First-principles data

Within PBEsol, Ti3Mo2Si3C (space group P6_3/mcm) is found to have an average linear CTE at 300 K from full quasi-harmonic PBEsol calculations of 6.7 ppm/°C and a fraction of the positive thermal expansion canceled by negative-Grüneisen modes at 300 K (PBEsol) of 0.0 %. Within r2SCAN, ZrSnPo (space group P4/nmm) is found to have a ρ of 8.95 g/cc, an energy relative to competing phases of 0 meV/atom, an energy of cohesion of 4.31 eV/atom and a DOS at the Fermi level of 0.18 per eV per atom. Within r2SCAN, chalcopyrite copper aluminum ditelluride is found to have a high-frequency dielectric constant of 8.59, a lowest zone-centre optical mode frequency of 61 cm⁻¹ and a highest zone-centre vibrational frequency including the LO shift of 330 cm⁻¹. CaZn4Ga2Ge2 (space group P4/mmm) was studied in r2SCAN, for the best-conducting or the mean polarisation, where its lowest plasmon energy for the electric field along the most conductive direction or averaged over directions equals 13.99 eV. RbGa3 (space group I-4m2) was studied in r2SCAN, where its magnetization M equals 0.00 Bohr magnetons per atom. Within r2SCAN+rVV10, LiSnTeI (space group Pmm2) is found to have an average volume per atom of 30.2 Å³/atom. LiSi5 (space group P-3m1) was studied in r2SCAN+rVV10, where its formation energy per atom equals -0.03 eV/atom. CaAu2O4 (space group I41/a) was studied in HSE06, where its computed electronic band gap equals 3.35 eV. CdZrTeO6 (space group P312) was studied in r2SCAN, where its ρ equals 5.98 g/cc and its energy of cohesion equals 4.88 eV/atom. Within r2SCAN+rVV10, orthorhombic CaCl2 (space group Pnnm) is found to have a computed electronic band gap of 6.03 eV. In experiments on CaCl2 (Pnnm), the band gap is 10.5 eV (single crystal, XPS and quantum yield). Li5OBr3 (space group P4/mmm) was studied in r2SCAN, where its ρ equals 3.30 g/cc, its energy relative to competing phases equals 13 meV/atom and its energy of cohesion equals 3.45 eV/atom. Within r2SCAN, Y2Ti3O9 (space group Cc) is found to have a ρ of 4.60 g/cc, an energy relative to competing phases of 27 meV/atom and an energy of cohesion of 6.98 eV/atom.